DFT results

inverse spinel NiFe<sub>2</sub>O<sub>4</sub> (#74) | derived from the RPA on the spins' coupling (on r²SCAN+U's orbitals) | absolute RPA energy difference between the ferromagnetic state and the lowest-energy competing magnetic order: 204 meV per magnetic atom
quaternary Heusler VFeCoAl | r2SCAN | mean atomic volume: 11.8 A^3/atom